DFT results

1. out-diffusion of N toward the ferromagnetic Ni(111) surface, the most weakly bound atom of an adsorbed layer of 4.2 N atoms/nm² (2 per cell), with the others left on the surface, from its most stable site 2.15 to 4.3 Å deep to that up to 2.15 Å deep: r2SCAN+rVV10 on rescaled rev-vdW-DF2 geometries (remark: not checked against measurements) overall classical barrier height (ZPE excluded) 1.79 eV
2. Si diffusion into the Al-terminated Al3Ti(110) surface, 1.4 Si atoms/nm², from its most stable site on the surface to that up to 2.15 Å deep: RPBE on rescaled rev-vdW-DF2 geometries (remark: not checked against measurements; metastable, as a structure with a displaced host atom lies lower; a lower minimum on the outer side makes the barrier from there higher; the saddle leads to a state with a displaced host atom) overall classical barrier height (ZPE excluded) 1.61 eV
3. mono-I-terminated Si(100)-(2×1) (one I bonded to each dimer atom), etch step (*Si)2(*SiI)SiI → the surface without it + SiI2(g) (SiI2 leaving, with its neighbour's I), 1.18 nm² cell: HSE06-D3(BJ)//r2SCAN+rVV10 (remark: r2SCAN+rVV10 missed its lab check on barriers; a ligand bridges two atoms, which the equation doesn't show; for the first to leave a perfect terrace; includes the strain of a crowded layer; the saddle may be that of another motion) highest overall barrier between any state and a later state, with the desorption step counted 5.67 eV
4. α-AlF3(01-12) with one added AlF3 unit, ligand transfer F* + Zn(acac)2 → acac* + ZnF(acac), which hands acac to the added Al atom (originally bonded to 5 F), 1.92 nm² cell: ωB97M-V//r2SCAN+rVV10 (remark: r2SCAN+rVV10 missed its lab check on barriers; a higher saddle may lie on the way; a lower path may exist; a more strongly bound state lies off this path; the barrier may be largely the molecule's release from another site; the product has a lower form; the products lie above the transition state; the saddle covers only part of the step) highest overall barrier between any state and a later state, with the desorption step counted 2.44 eV
5. fluorinated (111) facet of bixbyite In2O3 carrying 3.4 F per square nanometre, ligand transfer F* + GaCl3 → Cl* + GaFCl2, which hands Cl to a top In atom (originally bonded to 3 O and 3 F), 1.78 nm² cell: ωB97M-V//r2SCAN+rVV10 (remark: r2SCAN+rVV10 missed its lab check on barriers; a higher saddle may lie on the way; a more strongly bound state lies off this path; the reagent may bind far more strongly at the surface's O) highest overall barrier between any state and a later state, with the desorption step counted 2.31 eV
6. diffusion of subsurface B toward the Co/Si-terminated CoSi2(110) surface, 1.2 B atoms/nm², from its most stable site up to 2.15 Å deep to that on the surface: RPBE on rescaled rev-vdW-DF2 geometries (remark: not checked against measurements; a host atom moved far off its site) overall classical barrier height (ZPE excluded) 0.32 eV
7. diffusion of subsurface H toward the Si/Ti-terminated TiSi(210) surface, axes b < c < a, 1.0 H atoms/nm², from its most stable site 2.15 to 4.3 Å deep to that up to 2.15 Å deep: rev-vdW-DF2 (remark: not checked against measurements) overall classical barrier height (ZPE excluded) 0.66 eV, change in the energy barrier on including zero-point energy 0.02 eV, frequency prefactor evaluated at 300 °C 9.6e+12 s⁻¹
8. hydroxyl-covered α-Al2O3(0001) surface bearing 15.3 bridging OH groups nm⁻², reaction O-H* + Ta(NtBu)(NEt2)3 → O-Ta(NtBu)(NEt2)2* + HNEt2 (first ligand exchange), 1.37 nm² cell: RPBE//r2SCAN+rVV10 (remark: r2SCAN+rVV10 missed its lab check on barriers; includes a rearrangement after desorption) energetic span δE, max(E_j − E_i) with state j after state i, desorption included 3.16 eV
9. O penetration into Ru(0001), the most weakly bound atom of an adsorbed layer of 15.7 O atoms/nm² (9 per cell), with the others left on the surface, from its most stable site up to 2.15 Å deep to that 2.15 to 4.3 Å deep: rev-vdW-DF2 (remark: not checked against measurements) overall classical barrier height (ZPE excluded) 1.69 eV, change in the energy barrier on including zero-point energy -0.03 eV, frequency prefactor evaluated at 300 °C 8.4e+12 s⁻¹
10. HfO2(-111) (monoclinic, fluorinated surface, 18.3 F/nm²), ligand transfer F* + AlCl(CH3)2 → CH3* + AlFCl(CH3), which hands CH3 to a top Hf atom (originally bonded to 5 F and 3 O), 1.31 nm² cell: HSE06-D3(BJ)//r2SCAN+rVV10 (remark: r2SCAN+rVV10 missed its lab check on barriers; a higher saddle may lie on the way; a more strongly bound state lies off this path; other bonds change too; the barrier may be largely the molecule's release from another site; the starting site has a lower form; the surface is metastable, as it has a lower form) highest overall barrier between any state and a later state, with the desorption step counted 1.89 eV
11. β-phase ZrF4(100) with a single added ZrF4 unit, ligand transfer F* + AlCl(CH3)2 → Cl* + AlF(CH3)2, which hands Cl to the added Zr atom (originally bonded to 6 F; already with 1 Cl in place of as many F), 1.54 nm² cell: RPBE//r2SCAN+rVV10 (remark: r2SCAN+rVV10 missed its lab check on barriers; a lower path may exist; a more strongly bound state lies off this path) highest overall barrier between any state and a later state, with the desorption step counted 0.97 eV
12. Ti(0001) + 3.4 Cl nm⁻² (terrace), etch step *TiCl2 + *Cl → TiCl3(g) (the Ti is an adatom, and takes Cl from the terrace), 1.19 nm² cell: rev-vdW-DF2//r2SCAN+rVV10 (remark: not checked against measurements; its electronic state is in doubt; r2SCAN+rVV10's magnetism here may be an artefact; the open-shell product is less sure) highest overall barrier between any state and a later state, with the desorption step counted 5.36 eV
13. ScF3(100), fivefold site, ligand transfer F* + Si(CH3)3(NMe2) → NMe2* + SiF(CH3)3, which hands NMe2 to a top Sc atom (originally bonded to 5 F), 1.62 nm² cell: RPBE//r2SCAN+rVV10 (remark: r2SCAN+rVV10 missed its lab check on barriers; the product has a lower form) highest overall barrier between any state and a later state, with the desorption step counted 2.06 eV
14. F out-diffusion at the Cu(100) surface, 1.7 F atoms/nm², from its most stable site 2.15 to 4.3 Å deep to that on the surface: RPBE on rescaled rev-vdW-DF2 geometries (remark: not checked against measurements; a lower route may have been missed; the saddle leads to a state with a displaced host atom) overall classical barrier height (ZPE excluded) 0.04 eV
15. amorphous InGaZnO4 with 6.9 OH groups per square nanometer, reaction O-H* + O-Mg(C5H5)* → (O)2Mg* + CpH (later ligand exchange; following O-H* + MgCp2 → O-Mg(C5H5)* + CpH; the grafted Mg is bonded to one O and one OH of the surface), 1.16 nm² cell: rev-vdW-DF2//r2SCAN+rVV10 (remark: r2SCAN+rVV10 missed its lab check on barriers; may be largely strain; one patch of a glass that a learned potential made; the path ends above the lowest product, and the step's own rise may be far lower) energetic span δE, max(E_j − E_i) with state j after state i, desorption included 0.87 eV
16. fluorinated rutile SnO2(110) (9.3 F/nm²), ligand transfer F* + AlCl(CH3)2 → Cl* + AlF(CH3)2, which hands Cl to a top Sn atom (originally bonded to 5 O and 1 F), 1.29 nm² cell: HSE06-D3(BJ)//r2SCAN+rVV10 (remark: r2SCAN+rVV10 missed its lab check on barriers; a barrierless path may exist; a higher saddle may lie on the way; a lower path may exist; its electronic state is in doubt; other bonds change too; sensitive to the slab's thickness; the path was followed in a higher electronic state; the products lie above the transition state; the saddle covers only part of the step) highest overall barrier between any state and a later state, with the desorption step counted 1.42 eV
17. LiF (100) surface, ligand transfer F* + Al(NMe2)3 → NMe2* + AlF(NMe2)2, which hands NMe2 to a top Li atom (originally bonded to 5 F), 1.18 nm² cell: HSE06-D3(BJ)//r2SCAN+rVV10 (remark: r2SCAN+rVV10 missed its lab check on barriers; a higher saddle may lie on the way; a lower path may exist; a surface atom is also pulled from its site; the product has a lower form; the saddle may be that of another motion) highest overall barrier between any state and a later state, with the desorption step counted 4.35 eV
18. N migration (outward) at RuAl(100) (Al termination), the most weakly bound atom of an adsorbed layer of 5.6 N atoms/nm² (4 per cell), with the others left on the surface, from its most stable site 2.15 to 4.3 Å deep to that up to 2.15 Å deep: BEEF-vdW on rescaled rev-vdW-DF2 geometries (remark: not checked against measurements) overall classical barrier height (ZPE excluded) 1.72 eV
19. outward O migration at the mixed Mo/Si termination of tetragonal MoSi2(110), the most weakly bound atom of an adsorbed layer of 5.6 O atoms/nm² (3 per cell), with the others left on the surface, from its most stable site 2.15 to 4.3 Å deep to that up to 2.15 Å deep: BEEF-vdW on rescaled rev-vdW-DF2 geometries (remark: not checked against measurements) overall classical barrier height (ZPE excluded) 0.79 eV
20. S penetration into Pd(111), 1.7 S atoms/nm², from its most stable site up to 2.15 Å deep to that 2.15 to 4.3 Å deep: r2SCAN+rVV10 on rescaled rev-vdW-DF2 geometries (remark: not checked against measurements; a host atom moved far off its site; the saddle leads to a state with a displaced host atom) overall classical barrier height (ZPE excluded) 1.68 eV
21. LaF3 (0001) surface, ligand transfer F* + BF2Cl → Cl* + BF3, which hands Cl to a top La atom (originally bonded to 9 F), 1.33 nm² cell: rev-vdW-DF2//r2SCAN+rVV10 (remark: r2SCAN+rVV10 missed its lab check on barriers; a higher saddle may lie on the way; a lower path may exist; a more strongly bound state lies off this path) highest overall barrier between any state and a later state, with the desorption step counted 0.41 eV
22. α-cristobalite SiO2(101) with 4.9 NH2 per nm², etch step (*O)2Si(OH)2 + H2O(g) + H2O(g) → (*O)Si(OH)3 + *OH + H2O(g) (H2O breaking the Si-O back bond, with a second H2O as the proton's relay; once the site has reacted with 1 H2O), 1.63 nm² cell: HSE06-D3(BJ)//r2SCAN+rVV10 with a ωB97M-V cluster correction (remark: r2SCAN+rVV10 missed its lab check on barriers; a better way to the gas may need less; a higher saddle may lie on the way; a lower path may exist; the surface is metastable, as it has a lower form) maximum energy increase from any state to any later state along the reaction path, counting desorption 1.17 eV
23. hydroxylated wurtzite ZnO(0001) (5.6 bridging OH nm⁻²), reaction OH* + AcOH → OAc* + H2O (surface group's replacement), 1.08 nm² cell: RPBE//r2SCAN+rVV10 (remark: not checked against measurements; no saddle was found; the polar slab has an unscreened field; the product isn't quite the equation's) energetic span δE, max(E_j − E_i) with state j after state i, desorption included 0.65 eV
24. outward O diffusion at the Si/Ti-terminated (131) facet of C54-TiSi2, axes a < b < c, the most weakly bound atom of an adsorbed layer of 9.5 O atoms/nm² (7 per cell), with the others left on the surface, from its most stable site up to 2.15 Å deep to that on the surface: RPBE on rescaled rev-vdW-DF2 geometries (remark: not checked against measurements) overall classical barrier height (ZPE excluded) 0.68 eV